crystal	space group	case	functional	remark	substitution energy E_sub [eV]
ordered Ga0.875Al0.125As	#42	substitutional silicon impurity at the gallium site (Si_Ga) (site 2 of 3), on 1 of 14 sublattice sites	HSE06 hybrid DFT	doubtful: it includes the strain energy of another functional's geometry	1.96
SrMg2InGe	#107	substitutional calcium impurity at the magnesium site (Ca_Mg), on 1 of 10 sublattice sites	MACE-MPA-0 (machine-learned potential)	-	0.07
ordered W0.8Mo0.2C	#187	substitutional tantalum impurity at the tungsten site (Ta_W) (site 1 of 2), on 1 of 16 sublattice sites	r2SCAN meta-GGA	-	-0.21
ZnSiO3	#160	substitutional gallium impurity at the zinc site (Ga_Zn), on 1 of 7 sublattice sites	DFT (PBEsol)	doubtful	-0.04
Cu2Al3	#164	substitutional zirconium impurity at the copper site (Zr_Cu), on 1 of 18 sublattice sites	AM05	doubtful: it includes the strain energy of another functional's geometry	1.60
Nb2GaC MAX phase	#194	substitutional arsenic impurity at the gallium site (As_Ga), on 1 of 8 sublattice sites	PET-MAD-S 1.6 (machine-learned potential)	-	-0.09
delafossite CuInO2	#166	substitutional niobium impurity at the indium site (Nb_In), on 1 of 7 sublattice sites	MACE-MPA-0 (machine-learned potential)	-	-1.52
LiNbO2	#160	substitutional titanium impurity at the niobium site (Ti_Nb), on 1 of 13 sublattice sites	AM05	doubtful: it includes the strain energy of another functional's geometry	-0.63
SiBiSe3	#148	substitutional aluminum impurity at the silicon site (Al_Si), on 1 of 6 sublattice sites	r²SCAN+D3(BJ)	-	-0.08
ZrTe5	#63	substitutional scandium impurity at the zirconium site (Sc_Zr), on 1 of 6 sublattice sites	r²SCAN+rVV10	doubtful	0.06
TaCoSi	Pnma	Ge substituting for Si, 1 in 8	r2SCAN meta-GGA	-	0.94
TaNb2Al	#123	substitutional manganese impurity at the tantalum site (Mn_Ta), on 1 of 8 sublattice sites	r²SCAN+rVV10	-	1.16